* (100)-oriented La₂SnSe₅ surface in No. 55, thickness t = 12.1 Å: DFT (PBEsol) (remark: doubtful) WF 5.25 eV
* GeP, O at the P position in a sheet, 1/18 substitution: DFT-LDA (remark: doubtful) WF 4.92 eV
* (101̄0)-oriented Y₂Pt₃Cu surface in No. 194, thickness t = 14.1 Å: r2SCAN meta-GGA WF 3.44 eV
* Ir4Co5, (110) film, about 11 Å thick ({100} on the underlying cubic axes), with Rh for the outermost Co: DFT (PBEsol) WF 5.39 eV
* (100)-oriented Fe₄Pt₂Pd₂Ni surface in No. 12, thickness t = 10.7 Å: HSE06 hybrid DFT WF 4.30 eV
* (010)-oriented Sc₆Se₅S surface in No. 12, thickness t = 5.7 Å: DFT-LDA WF 3.38 eV
* (100)-oriented HfTi₂N₂ surface in No. 71, thickness t = 4.6 Å: r2SCAN meta-GGA WF 3.24 eV
* (112̄0)-oriented La₂IrAg surface in No. 166, thickness t = 6.3 Å: SG4 WF 2.95 eV